Compound; Space group; System; Theory; Remark; Result
tetragonal PdIn₅; P4/mmm, tetragonal; -; optB88-vdW; doubtful: it includes the strain energy of another functional's geometry; heat of formation -0.14 eV/atom
orthorhombic Ba₃BiAs₄; Immm, orthorhombic; +1.5% strain applied along the [001] axis; HISS; -; average volume per atom 33.7 Å^3/atom
orthorhombic Sc₂NbSbO₈; Cmmm, orthorhombic; constrained to the Sc₂BiSbO₈ lattice; PBEsol; -; bulk modulus B_0 154 GPa
tetragonal AgLiAl₂Te₄; I-4, tetragonal; -; SG4; -; heat of formation -0.42 eV/atom